When the etch step (*Si)2(*SiH)SiH + HCl(g) → (*Si)2SiHCl + *SiH2 (HCl breaking the Si-Si dimer bond; biaxially strained by +2%) on Si(100)-(2×1), with one H on each dimer atom (1.23 nm² cell) is calculated with transition-state theory on r2SCAN+rVV10 (remark: this method missed its lab check on barriers), the log10 of the rate constant in s⁻¹ for passage from the adsorbed state through the TS at 25 °C is -10.3 and the log10 of the rate constant in s⁻¹ for passage from the adsorbed state through the TS at 250 °C is -0.7.
We ran transition-state theory on r2SCAN+rVV10 on the reaction O-InMe(dmp)* + NH3 → O-In(NH2)(dmp)* + CH4 (co-reactant's ligand exchange; following O-H* + InMe2(dmp) → O-InMe(dmp)* + CH4; the grafted In is bonded to one O of the surface; dmp = 3-dimethylaminopropyl) on α-cristobalite SiO2(101) surface with 4.9 single silanol groups/nm² (calculated in a cell of 1.63 square nanometers) (remark: this method missed its lab check on barriers; a higher saddle may lie on the way) and found that its lg(k/s⁻¹) for passage over the barrier from the adsorbed state at 300 °C is 1.9 and its lg(k/s⁻¹) for passage over the barrier from the adsorbed state at 400 °C is 3.4.
When the reaction N-SiH2(NHtBu)* + NH2 → N-SiH(NHtBu)* + NH3 (hydrogen abstraction by a radical; following N-H* + SiH2(NHtBu)2 → N-SiH2(NHtBu)* + tBuNH2; the grafted Si is bonded to one NH of the surface) on β-Si3N4(0001) surface with 6.0 NH2/nm² and 6.0 NH/nm² (calculated in a cell of 1.50 square nanometers) is calculated with transition-state theory on HSE06-D3(BJ)//r2SCAN+rVV10 with a ωB97M-V cluster correction (remark: not checked against measurements), the lg(k/s⁻¹) for passage over the barrier from the adsorbed state at 300 °C is 10.4 and the lg(k/s⁻¹) for passage over the barrier from the adsorbed state at 400 °C is 10.6.
When the reaction SiH2Cl* → SiH2* + Cl* (decomposition of an adsorbed fragment; the group's Cl moves to a surface Ge atom that is three or more bonds from its site, and its Si atom bonds to a surface Ge atom that is two bonds from its site) at the two atoms of one dimer (Ge-SiH2Cl and Ge-Cl) on otherwise adsorbate-free Ge(001)-2×1 at −3.0% in-plane strain (cell cross-section 2.41 nm² parallel to the surface) is calculated with transition-state theory on HSE06-D3(BJ)//r2SCAN+rVV10 (remark: r2SCAN+rVV10 missed its lab check on barriers; a higher saddle may lie on the way; a state with two lone dangling bonds may have a lower, spin-polarized form; other bonds change too; the reference surface relaxed to a lower form), the log10(k/s⁻¹) at 300 °C is 0.2, the log10(k/s⁻¹) at 400 °C is 2.0 and the log10(k/s⁻¹) at 500 °C is 3.3.
When the reaction O-SiMe3* + [AlMe2(OiPr)]2 → O-Al2Me3(OiPr)2* + SiMe4 (inhibitor's displacement; following O-H* + SiMe3(NMe2) → O-SiMe3* + HNMe2; the grafted Si is bonded to one O of the surface) on hydroxylated α-Al2O3(0001), with 15.3 bridging OH per nm² (1.37 nm² cell) is calculated with transition-state theory on ωB97M-V//r2SCAN+rVV10 (remark: not checked against measurements), the common logarithm of the rate constant in s⁻¹ for the adsorbed reactant to cross the barrier at 100 °C is -42.0, the common logarithm of the rate constant in s⁻¹ for the adsorbed reactant to cross the barrier at 200 °C is -30.5, the common logarithm of the rate constant in s⁻¹ for the adsorbed reactant to cross the barrier at 300 °C is -23.0 and the common logarithm of the rate constant in s⁻¹ for the adsorbed reactant to cross the barrier at 400 °C is -17.7.
We ran transition-state theory on RPBE//r2SCAN+rVV10 on the reaction O-H* + O-Ti(OH)3* → (O)2Ti(OH)2* + H2O (condensation; following O-H* + TiCl4 → O-TiCl3* + HCl and then O-TiCl3* + H2O → O-TiCl2(OH)* + HCl and then O-TiCl2(OH)* + H2O → O-TiCl(OH)2* + HCl and then O-TiCl(OH)2* + H2O → O-Ti(OH)3* + HCl; the grafted Ti is bonded to two O of the surface) on OH-terminated anatase TiO2(001) with 4.7 terminal OH groups per nm² (cell cross-section 1.28 nm² parallel to the surface) (remark: not checked against measurements; the products lie above the transition state) and found that its log10(k/s⁻¹) at 100 °C is 7.1, its log10(k/s⁻¹) at 200 °C is 8.2, its log10(k/s⁻¹) at 300 °C is 8.9 and its log10(k/s⁻¹) at 400 °C is 9.4.
When the reaction GeCl3* + H* → GeCl2* + HCl(g) (elimination from an adsorbed fragment; the group's Cl leaves with the other site's H, and its Ge atom bonds to that site) at two bonded surface atoms (Ge-GeCl3 and Ge-H) on otherwise H-terminated Si(110) (calculated in a cell of 1.25 square nanometers) is calculated with transition-state theory on r2SCAN+rVV10 (remark: not checked against measurements; the saddle may be that of another motion), the log10 of the barrier-crossing rate constant (k in s⁻¹) at 400 °C is -0.6, the log10 of the barrier-crossing rate constant (k in s⁻¹) at 600 °C is 2.9, the log10 of the barrier-crossing rate constant (k in s⁻¹) at 800 °C is 5.1 and the log10 of the barrier-crossing rate constant (k in s⁻¹) at 1000 °C is 6.6.